DFT results

Within r2SCAN meta-GGA, a (001)-oriented surface of calcium pyrovanadate in C2/m, No. 12 (top layer half a layer of Ca, then 2 O, from the bulk band edges) is found to have a CBM depth below vacuum of 4.33 eV.